Formula, Space group, Method, Remark, "Energy of mixing ΔE_mix (reference states: Ga2AlAs2P and Ga2AlN2P, both in space group I-4m2) [meV atom⁻¹]"
Ga2AlAsNP, "C2221, #20", PBEsol+D3(BJ), doubtful: it includes the strain energy of another functional's geometry, 29.15